chalcopyrite zinc tin phosphide [No. 122], +1.5% axial strain in the [110] direction; HISS+SOC; calculated bandgap energy 2.0 eV [measured: unstrained ZnSnP2 (I-42d): band gap 1.45 eV (298 K)]
Cl$_4$Fr$_2$Ge [No. 139]; DFT-HSE06; calculated bandgap energy 2.4 eV
I$_2$LiTl [No. 63]; DFT (LDA); calculated bandgap energy 2.5 eV
Mg3BeO4 [P63mc]; DFT-HSE06; calculated bandgap energy 5.5 eV
ordered In$_{0.4}$Al$_{0.6}$As$_{0.4}$Sb$_{0.6}$ [No. 160], (0001) biaxial strain, ε = -1.5%; evGW@r²SCAN; calculated bandgap energy 1.3 eV
BaIn$_2$Mg$_2$Sc [No. 164]; optB86b-vdW; calculated bandgap energy 0.0 eV
AsC$_2$GaMo$_4$ [No. 187], using the V$_4$GaC$_2$As cell parameters; optB88-vdW; calculated bandgap energy 0.0 eV
HgPb$_2$Se$_6$Sn$_3$ [No. 12]; revTPSS; calculated bandgap energy 0.2 eV